Crystal & Space group & Functional & Remark & Result \\
\hline
orthorhombic ScGe$_{2}$NbO$_{6}$ & Amm2, orthorhombic & DFT-r2SCAN & - & hole effective mass (harmonic mean over directions) 0.866 m0; polycrystalline shear modulus in the Voigt-Reuss-Hill approximation 34.87 GPa; Hill-averaged Young's modulus 92.90 GPa; ν$_{VRH}$ 0.332; longitudinal wave velocity of the polycrystalline aggregate 5.476 km/s \\
LiFeCl4 & Cmmm & DFT-HSE06 & - & magnetic moment 0.0 Bohr magnetons per atom \\
tetragonal InScN$_{2}$ & I$\bar{4}$2d, tetragonal & MS1 & - & hole effective mass (harmonic mean over directions) 1.726 m0 \\
tetragonal Ca$_{4}$PTe$_{2}$Cl & I4/mmm, tetragonal & BLYP & - & calculated minimum direct energy gap 1.782 eV \\
hexagonal Ta$_{3}$AsP$_{2}$ & P$\bar{6}$m2, hexagonal & DFT-r2SCAN & doubtful & basal-plane resistivity due to electron-phonon scattering at room temperature 31.18 μΩ-cm; phonon-limited electrical resistivity ρ$_{c}$ at room temperature 14.63 μΩ-cm; electron-phonon mass enhancement parameter λ 0.082; mean free path of electrons at room temperature 24.28 nm \\
monoclinic KLi$_{5}$F$_{6}$ & C2/m, monoclinic & DFT-r2SCAN & doubtful: the cell and its end members may not have kept one structure & enthalpy of mixing ΔH$_{mix}$ from the Fm$\bar{3}$m end members KF and LiF 121.3 meV per atom \\
W6RhNi & Pm-3 & MACE-MPA-0 (machine-learned potential) & - & lowest optical-branch frequency at the BZ center (negative for an imaginary mode) 23.39 1/cm \\
tetragonal BeHg$_{3}$S$_{4}$ & I$\bar{4}$2m, tetragonal & DFT-PBEsol & - & second-order elastic constant C$_{13}$ 58.69 GPa; second-order elastic constant C$_{33}$ 85.22 GPa; second-order elastic constant C$_{44}$ 31.05 GPa; ν$_{VRH}$ 0.348; longitudinal wave velocity of the polycrystalline aggregate 3.762 km/s; v$_{t}$ (polycrystal) 1.815 km/s \\